Calculated properties

Q: What does DFT-r2SCAN give for a Pb3SSeTe(100) slab (space group C2/m, no. 12) (slab thickness = 6.5 Å)?
A: The specific surface energy is 0.48 J/m2.

Task: estimate the DFT-r2SCAN result for an Al5Ni3Pt2(101) slab (space group P4/mmm, no. 123) (slab thickness = 8.7 Å).
Answer: specific surface energy 2.17 J/m2